Crystal, Space group, System, Functional, "Distance from the Pb atom to its nearest neighbour, O (charge +2) [Å]", Displacement of the Pb atom from the lattice site (charge +2) [Å], "Distance from the Pb atom to its nearest neighbour, O (charge +1) [Å]", Displacement of the Pb atom from the lattice site (charge +1) [Å]
MgO2Zn, Pmc21, "Pb substitutional on Zn, an ordered alloy", r2SCAN meta-GGA, 2.07, 0.09, 2.18, 0.03